Simulation summary

Task: estimate the r2SCAN+rVV10 result for monoclinic PdSbTe4 in P2/m.
Answer: plasma frequency 5.07 eV, RMS Fermi velocity 7.70 ×10⁵ m/s, λ × ρ0 15.4 ×10⁻¹⁶ Ω m², minimum plasma energy ħω_p 4.67 eV, highest plasma frequency ωp in any direction 5.67 eV and ρ × λ (best axis) 12.4 ×10⁻¹⁶ Ω m²

Q: What does r2SCAN+rVV10 give for triclinic C9H12N2O6 in P1?
A: The C 2p orbital occupancy per atom is 2.4, the C 2p-band center vs. VBM (occupied states) is -5.71 eV, the H 1s orbital occupancy per atom is 0.6, the H 1s-band center vs. VBM (occupied states) is -6.13 eV, the O 2p orbital occupancy per atom is 4.7 and the O 2p-band center vs. VBM (occupied states) is -3.79 eV.

Q: What does HSE06 give for cubic SrCaFeNbO6 in F-43m?
A: The largest sphere-integrated Fe moment magnitude is 4.04 Bohr magnetons.

Task: estimate the r2SCAN+rVV10 result for rhombohedral Y8PTe3Se3 in R-3m.
Answer: volume-normalized absorption cross section of a small nanosphere in water (400–700 nm) 30 μm²/μm³ and volume-normalized absorption cross section of a small nanosphere in water (700–1350 nm) 9.2 μm²/μm³

Q: What does r2SCAN+rVV10 give for SrYb2SbBr3 in P4/mmm?
A: The formation energy per atom is -1.86 eV/atom.

Task: estimate the r2SCAN result for tetragonal ScHfTaO6 in P4_2nm.
Answer: absolute value of the nuclear quadrupole coupling constant of hafnium 1179 MHz, highest ν_NQR(Hf) 241 MHz, EFG Vzz (Ta) -15.3 ×10²¹ V/m², quadrupole asymmetry parameter for tantalum 0.70, absolute value of the nuclear quadrupole coupling constant of tantalum 1173 MHz and highest ν_NQR(Ta) 238 MHz

Task: estimate the r2SCAN+rVV10 result for orthorhombic RbCeAgSe3 in Cmcm.
Answer: EFG Vzz (Ce) 6.49 ×10²¹ V/m² and quadrupole asymmetry parameter for cerium 0.68

Task: estimate the r2SCAN+U result for PuAm2O6 in P-3m1.
Answer: mean atoms-in-molecules (AIM) basin volume for Pu 15.1 Å³, mean atoms-in-molecules (AIM) basin volume for Am 15.2 Å³ and mean atoms-in-molecules (AIM) basin volume for O 12.0 Å³